| Crystal | Space group | Theory | 4d-projected electron count per Y site in the occupied bands | Occupied Y 4d band center relative to the Fermi level [eV] | 5s-projected electron count per In site in the occupied bands | Occupied In 5s band center relative to the Fermi level [eV] | 5p-projected electron count per In site in the occupied bands | Occupied In 5p band center relative to the Fermi level [eV] |
|---|---|---|---|---|---|---|---|---|
| Ga1 In2 Y1 | P4/mmm | DFT-r2SCAN | 2.4 | -2.33 | 1.1 | -5.63 | 1.9 | -3.28 |